Hf3Nb3CoSb2 [P-62m] / LDA / density of states N(E) averaged over approximately E$_{F}$ ± 0.4 eV: 0.606 states/eV per atom
SrRuGa [P4/nmm], (101) surface, 11.3 Å film / optB88-vdW / density of states N(E) averaged over approximately E$_{F}$ ± 0.2 eV: 0.576 states/eV per atom
In$_{3}$GaS$_{4}$Te$_{2}$ [Cm], neutral tellurium-on-sulfur antisite defect ($\mathrm{Te_{S}}$) (site 2 of 4), 30 atoms per supercell, pure elements as reference / PBEsol / energy of formation: 0.56 eV
Ag$_{2}$CuPS$_{4}$ [I$\bar{4}$], substitutional silicon on the phosphorus site ($\mathrm{Si_{P}}$), on 1 of 4 sublattice sites / vdW-DF2 / substitution energy E$_{sub}$: -1.11 eV
Co$_{3}$Ga$_{3}$Ge [R$\bar{3}$m], neutral gallium-on-cobalt antisite defect ($\mathrm{Ga_{Co}}$), 28 atoms per supercell, pure elements as reference / r2SCAN / energy of formation: 2.23 eV
Fe3Pt4Ni [Pmma], Mn substituting for Fe (site 2 of 3), 1 in 12 / r2SCAN (remark: doubtful: the cells may differ in a second way, such as a distortion that only some of them made, so their differences needn't come from the stated change) / density of states N(E) averaged over approximately E$_{F}$ ± 0.4 eV: 0.612 states/eV per atom
YSc2Te4, (001) film, about 13 Å thick (on the ordered crystal's own axes), with Se for the outermost Te / v2-sregTM / E$_{vac}$ − E$_{F}$: 4.67 eV
Sc3ZnO [Pm-3m], neutral Ar interstitial, 40-atom cell / r2SCAN / density of states N(E) averaged over approximately E$_{F}$ ± 0.4 eV: 0.507 states/eV per atom